formula	system	functional	remark	mean length of the stretching bonds [Å]
α-cristobalite SiO$_2$(101) slab bearing 4.9 single silanols (≡Si-OH) per square nanometer of surface	band of the N-N stretch of NH2 bonded to N (one mode per cell) at the reacting site after the step O-MoCl4* + N2H4 → O-MoCl3(NHNH2)* + HCl (earlier: MoCl5 binds at O-H and loses Cl as HCl), cell area 1.6 nm²	rev-vdW-DF2	the product may have lower forms	1.344